With DFT-r2SCAN, we obtain for Cs2VI5Br (I4mm) a volume of 42.1 Å³/atom.
With MACE-MPA-0 (machine-learned potential), we obtain for Hg3STe2 (C2) (ordered, space group C2, 48% unlike pairs) a bulk modulus of 14 GPa.
Calculations on FeCoNi2 (I4/mmm) (+2.4% biaxial strain in the (001) plane) with optPBE-vdW yield a density of states within about 0.2 eV of the Fermi level of 0.761 states/eV per atom, a mean Fermi velocity of 3.049 10⁵ m/s, a spin polarisation near the Fermi level of -59.71 %, a largest spin moment on one atom of 2.758 μB, an energy relative to the unstrained cell of 10.89 meV/atom and a mean in-plane stress, positive in tension of 6.119 GPa.
Calculations on LuFe2CoC (P4/mmm) (using the ScFe2CoC cell parameters) with rVV10 (remark: doubtful: a control may not isolate what it is meant to, or may not be quite as described) yield a density of states within about 0.2 eV of the Fermi level of 1.014 states/eV per atom and a spin polarisation near the Fermi level of -19.36 %.